Calculated properties

| compound | space group | case | theory | remark | net magnetization [Bohr magnetons per atom] |
|---|---|---|---|---|---|
| rutile O₂V | - | - | LAK | - | 0.33 |
| cubic Ba₂FeO₆Ta | Fm3̄m | - | PBEsol+U+SOC | not the ground state | 0.50 |
| half-Heusler CoNbSb | - | at the lattice parameters of CoZnSb | LDA | - | 0.00 |
| rhombohedral CoFeO₃ | R3c | - | WC | - | 0.00 |
| rhombohedral F₆FeSr | R3̄ | - | PBEsol+SOC | - | 0.25 |
| tetragonal Al₂Co₄ScTi | P4/mmm | - | PBEsol | - | 0.04 |
| tetragonal Co₂PdPt₅ | I4/mmm | under uniaxial strain of +2.4% in the [001] direction, other dimensions fixed | HISS | - | 0.92 |
| tetragonal CoCu₄Ni | P4/mmm | - | PBEsol | - | 0.27 |
| trigonal AcCuO₆Te | P312 | +1.2% [112̄0]/[0001] shear strain | PBEsol | - | 0.22 |
| monoclinic AlCdTi₆Zn₄ | C2/m | - | PBEsol+SOC | doubtful | 0.09 |
| tetragonal CFeMgNi₂ | P4/mmm | - | MVS | - | 0.42 |
| cubic Co₄ScZn | F4̄3m | under uniaxial strain of +1.5% in the [111] direction | r2SCAN+rVV10 | - | 0.97 |
| Fe2PtPd | Cmmm | - | PBEsol+SOC | - | 1.60 |
| tetragonal FeRh₂Zr₃ | P4/mmm | - | HSE06 | - | 0.40 |
| HfRuCoSi | F-43m | - | LDA | - | 0.19 |
| orthorhombic BaEuGe₆Ir₂ | Amm2 | - | HSE06 | - | 0.69 |